Simulation summary

MgPd6Zn5(010) slab in No. 65, film thickness 18.4 Å
functional: r2SCAN+D3(BJ)
density of states N(E) averaged over approximately EF ± 0.2 eV: 0.309 states/eV per atom

Au3Ag7Al in No. 143, neutral Ag antisite on the Au site (Ag(Au)), supercell size: 33 atoms
functional: OFR2
density of states N(E) averaged over approximately EF ± 0.4 eV: 0.286 states/eV per atom

Y4PtAl3 in No. 25, neutral Al-site vacancy (V(Al)) (site 2 of 3), 32-atom simulation cell, with respect to the elemental phases
functional: HSE06
remark: doubtful: it includes the strain energy of another functional's geometry
energy of formation: 2.0 eV

PtSeS in No. 156
functional: LDA
density of states N(E) averaged over approximately EF ± 0.4 eV: 0.185 states/eV per atom

AgAu2InSb2 in No. 115, substitutional Pb on the Ag site (Pb(Ag)), site fraction 1/4
functional: PBEsol
substitution energy E_sub: 0.0 eV

IrRh2Co4 in No. 12
functional: r²SCAN
density of states N(E) averaged over approximately EF ± 0.2 eV: 1.004 states/eV per atom
DOS spin polarization near EF: -56.40 %
largest local magnetic moment (spin contribution): 2.054 μ_B

Pb3SnSe2Te2 in No. 99, neutral Te-site vacancy (V(Te)) (next to 6 Pb), 32-atom simulation cell, with respect to the elemental phases
functional: MACE-MPA-0 (machine-learned potential)
remark: doubtful: it includes the strain energy of another functional's geometry
energy of formation: 1.4 eV

La2RuPd(110) slab in No. 225, film thickness 5.0 Å
functional: PBEsol
surface energy σ: 0.7 J/m²

Au3AgZn4 in No. 166
functional: PBEsol
density of states N(E) averaged over approximately EF ± 0.2 eV: 0.238 states/eV per atom

La2Ag4ZnAl3 in No. 21, neutral Al-site vacancy (V(Al)) (5-fold site), supercell size: 30 atoms
functional: PBEsol
density of states N(E) averaged over approximately EF ± 0.4 eV: 0.707 states/eV per atom

Pt2Ni2Cu5Al in No. 5, substitutional Au on the Cu site (Au(Cu)) (next to 2 Al, 6 Cu, 2 Ni and 2 Pt), site fraction 1/15
functional: HSE06
remark: doubtful: it includes the strain energy of another functional's geometry
substitution energy E_sub: 0.2 eV

Hf2GaN in R-3m, (11-20) surface, 4.8 Å film
functional: r²SCAN
vacuum work function: 3.5 eV

WNi3 in No. 194
functional: MACE-MPA-0 (machine-learned potential)
V/N: 12 A^3/atom

HfGe2SiO8 in C2/m, neutral O vacancy (next to 2 Ge and 1 Si), 24-atom cell, from the pure elements
functional: HSE06
remark: doubtful
energy of formation: 4.4 eV

GaAlS3 in No. 36
functional: rVV10
calculated band gap: 2.3 eV

V6PtNi in Pm-3, neutral Ni-on-Pt antisite, 32-atom cell, from the pure elements
functional: r²SCAN
energy of formation: 1.3 eV

Zr2AuAg in No. 123
functional: PBEsol
K0: 126 GPa

YCu2Zn(100) slab in No. 62, film thickness 10.2 Å
functional: HSE06
remark: doubtful: it includes the strain energy of another functional's geometry
surface energy σ: 1.3 J/m²

CrSeI in No. 11
functional: rVV10
remark: doubtful
hole effective mass (harmonic mean over directions): 1.425 m_0

Ta2WMoS8 in P-6m2, Sb substituting for W, 1 in 4
functional: MS1
remark: doubtful: the cells may differ in a second way, such as a distortion that only some of them made, so their differences needn't come from the stated change
density of states N(E) averaged over approximately EF ± 0.4 eV: 0.376 states/eV per atom

α-As2Te3, substitutional vanadium on the As site (6-fold site), site fraction 1/12
functional: rVV10
total magnetic moment per cell: 2 μ_B
largest local magnetic moment (spin contribution): 1.948 μ_B

Ca2Zn3 in Immm, (100) surface, 8.8 Å film
functional: HSEsol
density of states N(E) averaged over approximately EF ± 0.2 eV: 0.504 states/eV per atom

CdSn4Se5, (001) thin film, film thickness ~15 Å, {100}-oriented with respect to the parent cubic axes, Te in place of the outermost Se
functional: vdW-DF3-opt1
remark: doubtful
vacuum work function: 4.3 eV

Mg2HgZn2Se5 in No. 160
functional: PBEsol
calculated min. direct gap: 0.534 eV